First-principles data

Compound	Symmetry	Functional	D(E<sub>F</sub>) with spin-orbit interaction [per eV per atom]
Au<sub>6</sub>AlGe<sub>2</sub>	C2/m	DFT-r2SCAN	0.33
KMn2Cr3Te8	C2/m	r2SCAN+rVV10	0.36
Pt<sub>9</sub>ZnGa<sub>2</sub>	P4/mmm	DFT-r2SCAN	0.76
Sc<sub>2</sub>BiSe	R3m	DFT-r2SCAN	0.63
Na<sub>3</sub>CeSn<sub>2</sub>Se<sub>6</sub>	C2/m	r2SCAN+rVV10	0.48
YScTe<sub>2</sub>	P-3m1	r2SCAN+rVV10	0.64
Y<sub>4</sub>Au<sub>2</sub>In<sub>5</sub>	P2/m	DFT-r2SCAN	0.55
Sr<sub>3</sub>Sn<sub>2</sub>Ge<sub>2</sub>	Immm	DFT-r2SCAN	0.43